DFT results

## K7As3 (P63/mmc)
HSE results
calculated bandgap: 0.34 eV

## NO3Br (Cmc2_1)
HSE results
calculated bandgap: 3.67 eV

## Cu3ScS3 (R-3)
HSE results
calculated bandgap: 1.95 eV
lab value: Cu3ScS3 (trigonal, P-3): band gap 1.86 eV (thermal gap from conductivity)

## BiBO3 (P21/c)
HSE results
calculated bandgap: 4.41 eV

## MgLi2SiO4 (P2/c)
HSE results
calculated bandgap: 7.89 eV

## Fe3Mg2Ge (R-3m)
GGA-PBE results
calculated bandgap: 0.00 eV

## AlSc2Te2Br5 (C2/m)
HSE results
calculated bandgap: 1.39 eV

## Nd5As2Te (I4/mcm)
GGA-PBE results
remark: 4f levels left out
calculated bandgap: 0.00 eV

## BeSiN2 (Cm)
HSE results
calculated bandgap: 6.14 eV

## Ca3B2O4F4 (C2)
r2SCAN+rVV10 results
calculated bandgap: 6.06 eV

## InHg2LiTe4 (I-42m)
DD-RSH-CAM with spin-orbit coupling results
calculated bandgap: 1.19 eV

## TcK2Cl6 (Fm-3m)
r²SCAN results
calculated bandgap: 1.93 eV

## Sc2(BO3)F3 (R32)
HSE results
calculated bandgap: 7.05 eV

## ordered Cs0.75Li0.25Sn (P2_1)
r²SCAN results
calculated bandgap: 1.28 eV

## FeICl2 (C2)
GGA-PBE results
calculated bandgap: 1.19 eV

## W3Se2S4 (Cmcm)
HSE results
calculated bandgap: 1.42 eV